Simulation summary

- reaction Ru(Me-amd)2(CO)2* → Ru(Me-amd)(CO)2* + Me-amd* on Ru(0001) precovered with 5.7 NH per nm², 1.59 nm² cell, Me-amd: N,N'-dimethylacetamidinate: rev-vdW-DF2 Ru-N distance in the transition state (breaking bond) 3.29 Å, magnitude of the transition state's imaginary frequency (rigid slab) 6 cm-1, net Bader charge on the adsorbate in the transition state -1.23 e, zero-point correction to the forward barrier -0.03 eV